DFT results

| Compound | Symmetry | Case | Functional | Result |
|---|---|---|---|---|
| tetragonal caesium aluminate | I4/mmm, #139 | (110) facet | DFT-r2SCAN | surface energy γ 0.8 J/m2 |
| orthorhombic Nb2Ti | Fmmm, #69 | - | r²SCAN+rVV10 | crystallographic density Dx 7.36 g/cc; signed distance to the hull of all other phases (positive above) 27 meV/atom; cohesive energy (E_coh) 6.13 eV/atom; N(EF) 1.26 per eV per atom |